First-principles data

Within MACE-MPA-0 (machine-learned potential), TiCr2Mn (space group F-43m) is found to have a lowest zone-centre optic mode frequency (negative when imaginary) of 176.9 cm⁻¹.